First-principles data

compound	symmetry	case	theory	remark	result	expt.
2H-aluminum phosphide (10-10)	-	t_film = 16.6 Å	PBE+D3	-	ionization potential (IP) 5.67 eV	-
Si3CGe2	Cm	N_C (site 2 of 2), 1 of 6 replaced	r²SCAN	-	energy of substitution -1.27 eV	-
ZrTiSi4 (010)	P2_1/m	t_film = 3.6 Å	PBEsol	-	workfunction 4.33 eV	-
Al5In2GaAs8	I-4m2	-	PET-MAD-S 1.6 (machine-learned potential)	-	formation energy per atom -0.52 eV atom⁻¹	-
Mo6CoNiB6	C2/m	-	AM05	doubtful: it includes the strain energy of another functional's geometry	energy relative to the composition-weighted average of Mo3CoB3 and Mo3NiB3 in their Cmcm forms -2.538 meV per atom	-
Li2ICl	P4/mmm	-	PET-OMAD-S (machine-learned potential)	-	average volume per atom 21.5 Å^3/atom	-
TiCrAlC (10-10)	P-3m1	t_film = 5.1 Å	r²SCAN	doubtful: it includes the strain energy of another functional's geometry	surface energy γ 2.74 J/m^2	-
CoPtNi	P3m1	neutral Co_Ni, 27-atom host supercell	PBE	-	mean outward NN displacement Δr around the defect -0.011 angstrom; largest displacement of a host atom 0.019 angstrom	-
SnCd2Te3 (100)	I4/mmm	t_film = 8.8 Å	PBE	-	⟨dNN⟩ 2.903 angstrom; film thickness t from the outermost nuclear positions 7.254 angstrom; minimum nearest-neighbour distance 2.859 angstrom	-
Ba2ZnGe2O7	P-42_1m	Ga_Ge, 1 of 4 replaced	r²SCAN	-	length of lattice vector a 8.418 angstrom; c-axis length 5.538 angstrom; average of the 4 shortest interatomic distances from the doping site 1.848 angstrom; relative change in volume per atom 0.469 %	-
bcc iron (001)	Im-3m	t_film = 21.2 Å	MACE-MPA-0 (machine-learned potential)	-	surface energy γ 2.50 J/m^2	Fe (Im-3m): mean surface energy 2 J/m² (rounded value)
orthorhombic barium orthosilicate	Pnma	Sn_Si, 1 of 4 replaced	PBEsol	-	energy of substitution 5.69 eV	-
rutile tin dioxide (001)	-	t_film = 9.6 Å	PBEsol	-	computed band gap 0.61 eV	bulk SnO2 (rutile, P42/mnm): band gap 3.5 eV
Ba2ZrTiO6	Amm2	-	SevenNet-0 (machine-learned potential)	-	average volume per atom 14.6 Å^3/atom	-
Ru2GeSi (110)	P4/mmm	t_film = 6.3 Å	PBEsol	-	workfunction 4.88 eV	-
Mg2H2O3	P-3m1	sheet, 1 layer	revTPSS	-	computed direct band gap 3.028 eV	-
Pt3CuAl4	R3	neutral V_Al (next to 2 Cu and 5 Pt), 32-atom host supercell	r2SCAN+SOC	doubtful	density of states within about 0.4 eV of the Fermi energy 0.152 states/eV per atom	-
nickel selenide	P4/nmm	-	PBE+D3(BJ)	-	density of states within about 0.2 eV of the Fermi energy 1.055 states/eV per atom; avg. Fermi velocity vF 3.142 10⁵ m/s	-
TaRuN (100)	P4/nmm	t_film = 7.6 Å	PBEsol	-	workfunction 4.08 eV	-
Ag2AlInTe4	C2	-	r²SCAN	-	mass density 5.570 g/cm3; ⟨dNN⟩ 2.699 angstrom; average nearest-neighbor distance around In (CN = 4) 2.816 angstrom; average nearest-neighbor distance around Al (CN = 4) 2.636 angstrom	-
fcc gold	-	neutral C_i, pure-element reservoirs, 27-atom supercell	r²SCAN	doubtful: it includes the strain energy of another functional's geometry	energy of formation 4.91 eV	-
corundum-type titanium(III) oxide (0001)	R-3c	t_film = 4.6 Å	SevenNet-l3i5 (machine-learned potential)	-	surface energy γ 1.07 J/m^2	-
WHf2TiO8	C222	-	PBEsol	-	magnetization M 0.13 μB/atom	-
MgHgSeTe	R3m	-	PBEsol	without LO-TO splitting	highest phonon wavenumber at q = 0 (without LO–TO splitting) 271 cm^-1	-
MgZn2O3	P3m1	neutral Zn vacancy (site 2 of 2), under +0.75% of biaxial strain in the (0001) plane ({111} on the underlying cubic axes), 24-atom cell	LAK	-	total magnetic moment per cell 2 Bohr magnetons; maximum local spin moment 0.429 Bohr magnetons	-
NbCoSn	F-43m	-	PBE	-	computed band gap 1.03 eV	-
alpha-platinum dioxide	P-3m1	-	LDA	-	average volume per atom 11.0 Å^3/atom	-
SnPbGe2Se4	P4/mmm	-	MACE-MPA-0 (machine-learned potential)	-	Debye characteristic temperature from elastic data 221.4 K	-
Ti2CoNiSi8	Cmmm	neutral Ti vacancy, 24-atom cell	PBEsol	-	density of states within about 0.4 eV of the Fermi energy 0.425 states/eV per atom	-
HgBrI	P-4m2	-	PBE+D3(BJ)	-	length of lattice vector a 4.334 angstrom; c-axis length 11.69 angstrom	-
MoPb2 (0001)	P6_222	t_film = 12.6 Å	r²SCAN	-	workfunction 4.14 eV	-
hafnium titanate	Pmma	Nb_Ti, 1 of 4 replaced	PBE	doubtful	total magnetic moment per cell 0.228 Bohr magnetons; maximum local spin moment 0.218 Bohr magnetons	-